Calculated properties

Task: estimate the HSE06 hybrid DFT result for fluorine on the carbon site in 4H-SiC in P63mc (4H polytype, charge 0, spin 1/2, on the quasi-cubic site of C, about Cs symmetry, nucleus: C with 4 Si at 1.83 to 1.89 Å, 1.83 Å from the atom with the most spin, mean of 2 alike).
Answer: A_iso(¹³C) 21.3 MHz, dipolar part of the ¹³C hyperfine interaction, (A∥ − A_iso)/2 2.32 MHz, net unpaired spin inside the atomic Voronoi polyhedron 0.031 electrons, integrated s spin density inside the atomic PAW sphere 0.003 electrons and l = 1 component of the spin population in the atom's PAW sphere 0.003 electrons

Q: What does r2SCAN meta-GGA give for an ordered alloy with aluminum at a site fraction x = 1/6 on the gallium sublattice of GaN in P63mc (wurtzite, charge-neutral Ga5AlN6 supercell, space group P31m, uniaxial tension along [0001], other stress components relaxed)?
A: The transverse strain perpendicular to the loading direction and to [2-1-10] at 1% tensile strain is -0.2 %, the transverse strain perpendicular to the loading direction and to [2-1-10] at 2.5% tensile strain is -0.4 %, the transverse strain perpendicular to the loading direction and to [2-1-10] at 5% tensile strain is -0.8 %, the transverse strain perpendicular to the loading direction and to [2-1-10] at 7.5% tensile strain is -1.1 %, the transverse strain perpendicular to the loading direction and to [2-1-10] at 10% tensile strain is -1.2 % and the transverse strain perpendicular to the loading direction and to [2-1-10] at 12.5% tensile strain is -1.3 %.

Task: estimate the HSE06 hybrid DFT result for boron on the oxygen site in HfO2 in Pca21 (lattice site of multiplicity 4 and Wyckoff letter a, bonded to 3 Hf and 1 O, bond lengths averaging 2.21 Å).
Answer: max. stable charge state q 5 e and lowest stable charge state -3 e

Task: estimate the r2SCAN meta-GGA result for an O atom (bonded to 3 Ga; 2.83 Å from the defect) at interstitial H (charge -1; as H on metal; nearest metals Ga at 1.5 Å, Ga at 2.7 Å, Ga at 2.9 Å, Ga at 3.1 Å and Ga at 3.4 Å) in non-crystalline Ga2O3 (remark: not checked against measurements; a learned potential made the glass; usually not the lowest form at this charge; without the cell's charged background, about 0.2 eV higher per unit of positive charge; with the core hole its sign may differ).
Answer: ΔE_B(O 1s, initial state) with respect to the pristine-film O average -0.13 eV and ΔE_B(O 1s, initial state) with respect to the same site in the defect-free cell -0.35 eV

Q: What does scalar-relativistic PBE0 give for a two-atom system of uncharged V and Ru in free space (head-on impact, CM-frame energies, lowest electronic state obtained) (remark: not checked against measurements)?
A: The closest-approach distance at 1000 eV is 0.591 Å and the closest-approach distance at 3000 eV is 0.4086 Å.

Task: estimate the r2SCAN meta-GGA result for a Zn atom (bonded to 4 O; 3.05 Å from the defect) at an O vacancy holding one H (charge -1; as H on metal; the missing O was bonded to 3 In and 1 Zn; nearest metals In at 2.0 Å, In at 2.1 Å, Zn at 2.3 Å, In at 2.5 Å and Zn at 3.3 Å) in amorphous In-Ga-Zn oxide (In:Ga:Zn = 2:1:1) (remark: such values missed their lab check; a learned potential made the glass; it may ionize in a larger cell; metals trap two of the electrons, and in HSE06 such forms are almost never as stable as charge +1; includes a lasting rearrangement of the glass).
Answer: nuclear quadrupole coupling constant C_Q of ⁶⁷Zn 23.5 MHz and EFG asymmetry parameter η 0.78

Q: What does HSE06 hybrid DFT give for a vacancy of Ga in InGaZnO4 in P2/m (Ga and Zn ordered in rows, charge 0, spin 1/2, about C1 symmetry, nucleus: O with 1 Zn at 1.99 Å and 3 In at 2.15 to 2.18 Å, 2.8 Å from the atom with the most spin) (remark: the state is in doubt)?
A: The ¹⁷O hyperfine coupling (A_xx + A_yy + A_zz)/3 is 3.30 MHz, the ¹⁷O anisotropic HFCC A_aniso (A∥ = A_iso + 2A_aniso) is -3.71 MHz, the e²qQ/h for ¹⁷O is -0.96 MHz, the EFG asymmetry parameter η is 0.63, the net unpaired spin inside the atomic Voronoi polyhedron is 0.017 electrons and the l = 1 component of the spin population in the atom's PAW sphere is 0.015 electrons.

Q: What does harmonic transition-state theory on r2SCAN+rVV10//rev-vdW-DF2 give for CH3CH2OH(a) → CH2CH2OH(a) + H(a) on the Mo(110) facet (remark: the same calculation in rev-vdW-DF2 missed its lab check on barriers)?
A: The base-10 logarithm of the forward reaction rate constant in s⁻¹ at 200 °C is 7.0, the base-10 logarithm of the forward reaction rate constant in s⁻¹ at 300 °C is 7.9, the base-10 logarithm of the forward reaction rate constant in s⁻¹ at 400 °C is 8.5, the log10 of the reverse reaction rate per site in s⁻¹ at unit coverages and 300 °C is 1.9 and the log10 of the reaction probability per incident gas molecule at 300 °C is -0.2.

Task: estimate the ωB97M-V//r2SCAN+rVV10 result for the reaction aniline → C6H6N(CH3)* + H* (in which the surface's O-C bond parts, with what it took from the surface in brackets) on α-cristobalite SiO2(101) surface with 4.9 OCH3 groups per nm² (1.63 nm² supercell) (remark: r2SCAN+rVV10 missed its lab check on barriers).
Answer: transition-state energy relative to the adsorbed state 3.13 eV and apparent activation energy relative to the separated reactants 2.48 eV

Task: estimate the CCSD(T)//ωB97X-D3(BJ) result for the gas-phase ion-pair formation e⁻ + Mo(NMe2) → Mo⁺ + NMe2⁻ + e⁻ (remark: not checked against measurements).
Answer: thermochemical reaction threshold ΔE(0 K) 8.81 eV

Task: estimate the harmonic transition-state theory on r2SCAN+rVV10//rev-vdW-DF2 result for N loss from adsorbed MoO2NCl to give MoO2Cl* and N* on β-Mo2N(001) with Mo/N termination (remark: the same calculation in rev-vdW-DF2 missed its lab check on barriers).
Answer: base-10 logarithm of the forward reaction rate constant in s⁻¹ at 200 °C 3.3, base-10 logarithm of the forward reaction rate constant in s⁻¹ at 300 °C 5.0, base-10 logarithm of the forward reaction rate constant in s⁻¹ at 400 °C 6.3 and log10 of the reverse reaction rate per site in s⁻¹ at unit coverages and 300 °C 3.3

Q: What does GGA-PBEsol give for the band of the C-H stretch of CH2 bonded to C and N (the highest in wavenumber of 3 such; one mode per cell) at the reacting site after the step N-H* + Hf(NEtMe)4 → N-Hf(NEtMe)3* + HNEtMe on NH2/H-terminated AlN(10-10) (one NH2 on each surface Al, one H on each surface N) (cell area 0.9 nm²) (remark: not checked against measurements; the product may have lower forms; rough, from few k-points)?
A: The infrared intensity per cell, sum of the two in-plane polarizations is 11 km/mol.

Q: What does CCSD(T)//ωB97X-D3(BJ) give for the dissociative (e,2e) reaction of gas-phase ICl2 leading to neutral ICl and the Cl⁺ ion (remark: not checked against measurements)?
A: The thermochemical reaction threshold ΔE(0 K) is 13.68 eV.

Q: What does r2SCAN+rVV10 give for V grown pseudomorphically on Fe(100)?
A: The in-plane biaxial strain relative to the film's own bulk bcc (100) (positive = tensile) is -4.0 %.

Task: estimate the r2SCAN+rVV10 on rescaled r2SCAN geometries result for interstitial Cl in PtAl2 in Fm-3m (under 1 bar of Cl2, if no compound forms) (remark: not checked against measurements; a lower, broken-up form of the interstitial isn't counted).
Answer: log10 of the equilibrium concentration of dissolved Cl in atoms per host atom at 100 °C -32.6, log10 of the equilibrium concentration of dissolved Cl in atoms per host atom at 400 °C -19.3 and log10 of the equilibrium concentration of dissolved Cl in atoms per host atom at 800 °C -13.0

Q: What does r2SCAN + a Boltzmann size-effect model give for WAlB in Cmcm ((001) top surface, current in that plane and perpendicular to [100], single crystal with fully diffuse surfaces) (remark: not checked against measurements; its bulk resistivity comes from a calculation that missed its lab check)?
A: The electrical resistivity as a 5 nm thin film at 295 K is 114 μΩ cm, the electrical resistivity as a 10 nm thin film at 295 K is 85.8 μΩ cm and the electrical resistivity as a 20 nm thin film at 295 K is 70.8 μΩ cm.

Q: What does PW6B95-D3(BJ)//ωB97X-D3(BJ) give for a reaction intermediate of IrCl(CO)3(g) + SiH4(g) → Ir(SiH3)(CO)3(g) + HCl(g) (singlet state, reacting bonds present: old Ir–Cl and new Ir–Si only) (remark: not checked against measurements)?
A: The enthalpy relative to the separated reactants at 298 K is -39.7 kJ mol⁻¹.

Q: What does GGA-PBEsol give for the band of the Si-N stretch of NH2 bonded to Si (mixed with the motion of the slab's own bonds; one mode per cell) at the reacting site after the step N-H* + SiMe2(NMe2)2 → N-SiMe(NMe2)2* + CH4 on β-Si3N4(0001) with 6.0 NH2 and 6.0 NH per nm² (1.5 nm² cell) (remark: the product may have lower forms)?
A: The ⟨d⟩ of the stretching bonds is 1.729 Å.

Q: What does PBE0-D3(BJ)//ωB97X-D3(BJ) give for gaseous [Al(NMe2)3]2 (name: tris(dimethylamido)aluminium dimer) (remark: not checked against measurements)?
A: The adiabatic ionisation energy to the rearranged cation is 6.53 eV.

Q: What does transition-state theory on ωB97M-V//r2SCAN+rVV10 with a CCSD(T) cluster correction give for the reaction PH3(g) + H* → PH2* + H2(g) (exchange with a surface group; the two bonds swap partners) at a surface Si atom on H-terminated Si(001)-(2×1) with one subsurface Ge atom directly below the reaction site (2.36 nm² surface cell) (remark: not checked against measurements)?
A: The log rate (base 10, s⁻¹ per free site) with the gas at 1 Torr as the initial state, at 400 °C is -14.1, the log rate (base 10, s⁻¹ per free site) with the gas at 1 Torr as the initial state, at 600 °C is -10.1, the log rate (base 10, s⁻¹ per free site) with the gas at 1 Torr as the initial state, at 800 °C is -7.6, the log rate (base 10, s⁻¹ per free site) with the gas at 1 Torr as the initial state, at 1000 °C is -5.8, the base-10 logarithm of the rate constant (s⁻¹) at 400 °C, with the adsorbed state as the initial state is -6.4 and the base-10 logarithm of the rate constant (s⁻¹) at 600 °C, with the adsorbed state as the initial state is -2.2.

Q: What does ωB97X-D3(BJ) give for the prereaction complex for the ligand exchange CuI(g) + SiH2Cl2(g) → CuCl(g) + SiH2ClI(g) (singlet state)?
A: The silicon–iodine distance for the bond that the reaction forms is 4.47 Å and the Mayer bond order (MBO) of the Si–I bond created during the reaction is 0.02.

Task: estimate the ωB97X-D3(BJ) result for the gas-phase oxidative addition of HCl to Ni(CO)3 to form NiHCl(CO)3.
Answer: entropy change of the reaction at 298 K and 1 bar -135.9 J/(mol K) and zero-point energy correction to the reaction enthalpy 6.3 kJ mol⁻¹

Measurements on PtSi (Pnma) find a work function of 5.4 eV (approximate mid-value of reported values).
Q: What does r2SCAN+rVV10//rev-vdW-DF2 give for the PtSi(101) surface in Pnma (outer planes as cut: Pt/Pt/Si/Si at depths of 0.0/0.1/0.2/0.9 Å, axes: 5.7 × 3.6 × 6.0 Å) (remark: not checked against measurements)?
A: The work function is 5.1 eV.

Q: What does ωB97X-D3(BJ) give for gaseous BMe2Br (name: bromodimethylborane)?
A: The Hirshfeld charge on B is 0.17 e, the Hirshfeld fragment charge per coordinated methyl group is -0.04 e and the Hirshfeld charge on Br is -0.08 e.